Computed values

Zn₂SeTe in #156, I_Se (site 2 of 3), 1 in 9 / PET-OMAD-S (machine-learned potential) / substitution energy 0.8 eV
PtCuAl₃ in #156, (11-20) slab, 6.4 Å film / LDA / work function 4.7 eV
NiAs-type SnCu in #194, (10-10) slab, 14.6 Å film / rev-vdW-DF2 / work function 4.5 eV
SnGeO₄ in #65, (010) slab, 13.1 Å film / PBE+D3 / electron affinity 6.4 eV